{"formula": "O vacancy plus N close to the interface between amorphous Al₂O₃ and a MoS₂ monolayer", "case": "d_int = 1.5 Å (in a-Al₂O₃, from interface #1)", "xc": "HISS", "remark": "one site in one model; includes a wider rearrangement of the stack; the defect moves or rebonds away from this site; its depth differs with its charge; the same calculation in HSE06 missed its lab check", "(+2/+1) charge transition level above the VBM of monolayer MoS₂ [eV]": 0.42}
{"formula": "an O vacancy near the interface of amorphous SiO2 on monolayer MoS2", "case": "7.3 Å into the amorphous SiO2 from interface 2, at a site bonded to 2 Si", "xc": "TASK", "remark": "one site in one model; a metastable level in HSE06; not converged with the cell's size; the same calculation in HSE06 missed its lab check", "(+2/+1) charge transition level above the VBM of monolayer MoS₂ [eV]": 1.26}